First-principles data

CoGa4 in Im-3m was studied in r2SCAN meta-GGA, where its d ln M/d ln V equals 1.40 and its bulk modulus B equals 96.7 GPa. UBC in Cmcm was studied in r2SCAN meta-GGA, where its bulk modulus K equals 187 GPa.